Simulation summary

formula & symmetry & system & functional & remark & conduction band minimum below the vacuum level [eV] \\
\hline
In$_4$N$_3$As(11$\bar{2}$0) surface & No. 156 & 5.5 Å thin film & N12 & - & 4.39 \\
ordered Mg$_{0.4}$Cd$_{0.6}$S$_{0.2}$Se$_{0.8}$(11$\bar{2}$0) surface & No. 160 & 8.4 Å thin film & TASK & - & 2.97 \\
Rb2TeO2F4 & C2/m & (110) surface, 20.7 Å film & HSE06 hybrid DFT & - & 1.71 \\
Cs2CaCdI6 & P-3m1 & (10-10) surface, 21.4 Å film & PBEsol+D3(BJ) & - & 3.09 \\
BiIn2SbTe6 & Pm & sheet, 2 layers & rVV10 & doubtful & 4.89 \\
Li$_4$OBr$_2$(100) surface & No. 139 & 3.9 Å thin film & WC & - & 1.81 \\
Ga$_4$N$_3$As(010) surface & No. 8 & 8.4 Å thin film & DFT (PBEsol) & - & 4.45 \\
Mo$_3$Re$_2$S$_{10}$ & No. 8 & atomically thin sheet, 1 layer thick & rev-vdW-DF2 & - & 4.41 \\